Calculated properties

compound  space group  system  method  remark  atomic volume [Å³ per atom]
YSbO2F2  P-4m2  -  TM  -  13
ReMn$_{2}$Ga  Fm$\bar{3}$m  -  r2SCAN  doubtful: the cells may be in different spin or electronic states, so their differences needn't come from the stated change  12
LaPtIn$_{3}$  I4mm  -1% (001) biaxial strain  HSE06  -  25
CdZn3O4  R3m  -2.4% biaxial strain in the (11-20) plane  PBEsol  -  12